[Ga(C7H4O3)(H2O)4]⁺ dissolved in water, octahedral, singlet, ligand bound by 1 carboxyl O and 1 phenolic O; ligand, in any protonation state: salicylate | ωB97M-V/SMD//B3LYP-D4 with no outer waters | net atomic charge of gallium from intrinsic atomic orbitals: 1.35 e | intrinsic atomic orbital charge on the salicylate ligand: -1.27 e | IAO charge per coordinated H2O (avg.): 0.23 e | charge of the most positive hydrogen atom in the intrinsic atomic orbital basis: 0.451 e